First-principles data

| compound | space group | system | functional | remark | result |
|---|---|---|---|---|---|
| Mo4C3 | #160 | neutral missing molybdenum atom (site 3 of 4), 28-site supercell, μ_Mo at the Mo-rich limit | TM | doubtful: it includes the strain energy of another functional's geometry | formation enthalpy 2.91 eV |
| Pd2Sn4Sb | #166 | palladium-site silver, 1/8 substitution | GGA-PBEsol | - | substitutional energy 1.21 eV |
| Nb5B2As | #69 | neutral boron self-interstitial, relative to the pure elements, supercell of 32 atoms | r2SCAN+SOC | - | formation enthalpy 2.41 eV |
| Mg2SiO4 | #164 | oxygen-site bromine (site 1 of 2), 1/24 substitution | HSE | doubtful: it includes the strain energy of another functional's geometry | substitutional energy 10.40 eV |
| Ni4AuS8 | F-43m | neutral Au-on-Ni antisite, 26-atom cell, from the pure elements | HSE | doubtful: it includes the strain energy of another functional's geometry | formation enthalpy 2.34 eV |
| Mo3Pd13 | #38 | neutral missing molybdenum atom (next to 1 Mo and 11 Pd), 32-site supercell, μ_Mo at the Mo-rich limit | GGA-PBEsol | - | formation enthalpy 1.76 eV |
| HfNi7As2 | I4/mmm | (100) surface, 7.4 Å film | r2SCAN-L | - | electron work function 4.42 eV |
| SrAgIn | #189 | - | EV93 | - | density of states N(E) averaged over approximately EF ± 0.2 eV 0.596 states/eV per atom |